1. Ca2RhAlO6 (C2/m): vdW-DF2 magnetization M 0.11 Bohr magnetons per atom